amorphous multicomponent oxide with In, Ga and Zn cations in a mole ratio of 3:1:1, O atom (of a hydroxyl; neighbours In at 2.28 Å (which has 6 O), In at 2.30 Å (6 O), In at 2.31 Å (6 O); H at 0.977 Å; 0.98 Å from the defect) at interstitial H (charge +1; as a hydroxyl; nearest metals In at 2.6 Å, Zn at 2.7 Å, In at 2.7 Å, Ga at 2.7 Å and In at 2.8 Å); HSE06 ΔSCF on r²SCAN geometries (remark: a learned potential made the glass; without the cell's charged background, about 0.2 eV higher per unit of positive charge); O 1s BE shift vs. mean O BE of the defect-free film 2.03 eV
Al,Ce-codoped polar orthorhombic (Pca2_1) HfO$_{2}$ with Al on 6.25% and Ce on 3.12% of the cation sites and compensating vacancies on 1.56% of the O sites, cell relaxed to zero stress, single Hf$_{29}$Al$_{2}$CeO$_{63}$ SQS, all units switched together through Pbcm, oxygen penetrating the cation planes; r²SCAN (remark: the same calculation in r2SCAN+rVV10 missed its lab check; includes an atom's hop to another site; real films switch at far lower fields); forward-switching intrinsic E$_{c}$, from the steepest gradient of the energy–polarization path 17.6 MV/cm; intrinsic coercive field from the maximum slope of the switching path, backward 18.6 MV/cm
AlMe2(OiPr) adsorbed on bare AlN(10-10), adsorbed as the whole molecule, 0.59 per square nanometre; r²SCAN+rVV10 (remark: at best metastable, as a reacted form is lower in r2SCAN+rVV10); shortest Al-N bond length between adsorbate and surface 1.91 angstrom; shortest O-Al bond length between adsorbate and surface 1.81 angstrom; largest Al-O bond length change upon adsorption 0.203 angstrom; largest C-O bond length change upon adsorption 0.036 angstrom; largest Al-C bond length change upon adsorption 0.033 angstrom
amorphous SiO$_{2}$ with 4.1 OH/nm², band of the C-H stretch of CH3 bonded to N (the higher in wavenumber of 2 such; 3 modes per cell) at the reacting site after the step O-H* + SiMe2(NMe2)2 → O-SiMe(NMe2)2* + CH4, cell covering 1.5 square nanometres; rev-vdW-DF2 (remark: one small patch, and a learned potential made the glass; the product may have lower forms); mean bond distance of the stretching bonds 1.104 angstrom
aqueous cleavage of the Al-O bond of [Al(OH)3-OSi(OH)3]⁻ (a cluster model of a silicate of Al) by H2O2 (keeping its O-O bond), 3 additional explicit H₂O, etchant at 1 mol L⁻¹, path starting with binding of the new group at the metal center; ωB97M-V/SMD//B3LYP-D4 (remark: this method missed its lab check; the change with temperature is unreliable; the metal has fewer neighbors than in many solids, so may react far more easily than its film; the metal may hold too few waters; ωB97M-V's barriers on metals are below measured ones; forms with a further bridge, which can be much lower, were left out); Gibbs free energy barrier at 80 °C (largest rise from the reactants or any preceding minimum) 87.1 kJ/mol; lg(k/s⁻¹) per bond from Eyring theory at 80 °C and c(etchant) = 1 mol/L 0.0
CH$_{3}$C(CH$_{3}$)CHC(CH$_{3}$)CH$_{3}$(ads) on Ru(10-15); rev-vdW-DF2 (remark: this method missed its lab check); ΔE$_{f}$ [CH$_{4}$(g)/H$_{2}$(g) reference] 3.19 eV
gas-phase ion-pair formation e⁻ + RuCpEt(CO) → RuCp(CO)⁺ + C2H5⁻ + e⁻; ωB97M-V//ωB97X-D3(BJ) (remark: not checked against measurements); thermodynamic threshold energy at 0 K 9.59 eV
rutile SnO2 [P42/mnm], vacancy of Sn next to interstitial H, charge -2, spin 1/2, about C1 symmetry, nucleus: Sn with 6 O at 2.05 to 2.08 Å, 4.0 Å from the atom with the most spin; r²SCAN on HSE06 geometries; integrated spin magnetization in the atom's Voronoi volume -0.001 electrons
elementary step (CH$_{3}$)$_{3}$CNH* → (CH$_{3}$)$_{3}$CN* + H* on the N-terminated (10-11) surface of ε-phase TaN; RPBE//rev-vdW-DF2; activation energy from the adsorbed reactant 0.89 eV
Mo((CH3)3CNH)(NH2) adsorbed on Mo/N-terminated β-Mo2N(001); rev-vdW-DF2 (remark: the program warned about an electronic state); shortest Mo-Mo bond length at the adsorbate/surface interface 2.28 angstrom; minimum adsorbate–surface N–Mo distance 2.18 angstrom; d$_{max}$(C-C) within the adsorbate 1.54 angstrom; longest Mo–N bond in the adsorbed species 2.11 angstrom; intra-adsorbate C–N bond length 1.49 angstrom
Al$_{0.67}$Sc$_{0.33}$N in the flat-layer P6_3/mmc-type hexagonal structure (planarity imposed), 8.33% of cation sites occupied by Y, no applied stress, one SQS realization with cell contents Al$_{28}$Sc$_{16}$Y$_{4}$N$_{48}$; r²SCAN (remark: the same calculation in HSE06 missed its lab check); theoretical band-gap energy (counting any defect levels) 1.60 eV
clean p(2×2)-reconstructed Ge(100) surface with buckled dimers, etch step (*Ge)2(*GeF)GeF → (*Ge)2GeF2 + *Ge (F moving from its neighbour; once the site has reacted with 1 F2), simulation cell with a 1.28 nm² cross-section parallel to the surface; RPBE//r²SCAN+rVV10 (remark: not checked against measurements); reaction energy 1.15 eV
amorphous In-Ga-Zn oxide (In:Ga:Zn = 1:1:2), O atom (bonded to 1 In, 1 Ga and 2 Zn; 3.51 Å from the defect) at interstitial H (charge -1; as a hydroxyl; nearest metals Zn at 2.4 Å, Zn at 2.5 Å, Zn at 2.6 Å, In at 2.8 Å and Zn at 3.1 Å); LAK on r²SCAN geometries (remark: such values missed their lab check; a learned potential made the glass; it may ionize in a larger cell; metals trap two of the electrons, and in HSE06 such forms are almost never as stable as charge +1); C_Q(¹⁷O) 2.63 MHz
O-deficient t-Hf$_{0.25}$Zr$_{0.75}$O$_{2}$ (P42/nmc) with 3.12% of O sites vacant and uncompensated, no applied stress, one SQS realization with cell contents Zr$_{24}$Hf$_{8}$O$_{62}$; r²SCAN+rVV10; average Bader charge of Hf 2.73 e; average Bader charge of Zr 2.60 e; average Bader charge of O -1.36 e
adsorbate-free Co(0001), surface Co atom (bonded to 9 Co, and to Mo of the adsorbate; 0.2 Å below the adsorbate-free surface's top heavy atom) beside reacted MoCl5 (split into Cl4Mo (on Co) and Cl (on Co)), surface coverage 1.19 nm⁻²; PBEsol ΔSCF on r²SCAN+rVV10 geometries (remark: its lab check passed, but had no case like this; its calibration, in a metal, may not carry over; other products may be lower; about the mean of a spin-split line); Co 2p3/2 core-level binding energy (CLBE, Fermi-level reference, aligned to one measured peak) 778.60 eV
hexacoordinate site on the (100) face of ScF$_{3}$, reaction Sc* + 3 F* + 2 SiI4(g) → Sc vacancy + ScFI2(g) + 2 SiFI3(g) at a top Sc atom (originally bonded to 6 F), simulation cell with a 1.62 nm² cross-section parallel to the surface; r²SCAN+rVV10 (remark: this method missed its lab check on which materials etch; includes a rearrangement of the surface; the vacancy's form may be peculiar to r2SCAN+rVV10); overall reaction energy per atom removed 3.80 eV
*SiHN(C(CH$_{3}$)(NCH$_{3}$))(CH$_{3}$) → *Me-amd + *SiH on NiSi(111) (Ni/Si-term.), Me-amd: N,N'-dimethylacetamidinate; rev-vdW-DF2 (remark: this method missed its lab check; the surface itself rearranges; the saddle has no imaginary mode on a rigid slab); activation energy from the adsorbed reactant 0.24 eV
the reaction RhCl* → Rh* + Cl* on Rh(211) precovered with 7.5 O per nm², 1.07 nm² cell; harmonic transition-state theory on RPBE//rev-vdW-DF2 (remark: the barrier may be far too high, as the path may not begin at the reactant's lowest pose; the surface itself rearranges; the layer rearranges into a higher form than its reference, and a lower one may exist); log10 of the reverse reaction rate per site in s⁻¹ at unit coverages and 300 °C 9.0
reaction Ti(N(CH3)2)(Cp)* → Ti(N(CH3)2)* + (Cp)* on Al-terminated Al3Ti(110); rev-vdW-DF2 (remark: this method puts whole depositions too far uphill; the program warned about an electronic state); energy change of the surface reaction, each species adsorbed on its own 1.56 eV
reduced-density amorphous InGaZnO$_{4}$ (ρ = 4.75 g cm⁻³), O atom (bonded to 2 In, 1 Ga and 1 Zn; 3.41 Å from the defect) at an O vacancy holding one H (charge +1; as H on metal; the missing O was bonded to 1 In and 2 Ga; nearest metals In at 2.0 Å, Ga at 2.7 Å, Ga at 2.9 Å, Zn at 3.2 Å and Zn at 3.3 Å); r²SCAN (remark: not checked against measurements; a learned potential made the glass; includes a lasting rearrangement of the glass; without the cell's charged background, about 0.2 eV higher per unit of positive charge; with the core hole its sign may differ); ΔE$_{B}$(O 1s, initial state) with respect to the pristine-film O average 0.22 eV; initial-state O 1s core-level binding energy shift relative to the same atom in the defect-free structure 0.07 eV
gas-phase reaction SnMe3(NEtMe) → SnMe3 + NEtMe; a collision-limit estimate on CCSD(T)//PBE0-D3(BJ) (remark: not checked against measurements); maximum possible log10 k∞ at 200 °C, k∞ in s⁻¹ -10.4; maximum possible log10 k∞ at 300 °C, k∞ in s⁻¹ -5.2; maximum possible log10 k∞ at 400 °C, k∞ in s⁻¹ -1.5
freestanding Hf$_{0.5}$Zr$_{0.5}$O$_{2}$ membrane with (011) faces and 4 cation layers, derived from the polar oIII polymorph (Pca2_1), P$_{s}$ along c, interleaved Hf and Zr atomic layers, nothing adsorbed; PBEsol on r²SCAN+rVV10 geometries (remark: not checked against measurements); energy of the parent bulk crystal relative to the bulk monoclinic (P21/c) phase 55.2 meV per cation
Cu/TaN/Cu trilayer of fcc Cu(111) and N-terminated rock-salt TaN(111), 7 atomic planes thick, written from the bottom layer up, lattice-matched with 13:9:13 surface cells, strains up to 1.5%, close-packed rows misoriented by 14° at the lower interface and 14° at the upper, upper lead in the same crystal orientation as the lower; r²SCAN + Landauer transport (remark: this method missed its lab check on sharp joins of pure metals; an idealized interface; a layer is distorted or partly rebuilt); areal resistance 4.84 fΩ m²; mean electron reflection probability 84.3 %; Landauer conductance per unit area 0.1744 ×10¹⁵ S/m²
clean tungsten (110) surface, reaction [C5H7O2]* + WCl5 → Cl* + [C5H7O2]WCl4* at a full inhibitor layer of acetylacetone (enol) (bound by Hacac → C5H7O2* + ½ H2; 2.7 per nm²), 1.48 nm² surface unit cell, gas-phase pressure of 10 Pa; transition-state theory on optB88-vdW//r²SCAN+rVV10 (remark: not checked against measurements; from a constrained structure, not a true saddle; the top may be a constrained point on the way into the layer; with estimated vibrations); log10 of the back-reaction rate constant in s⁻¹ at 400 °C 6.6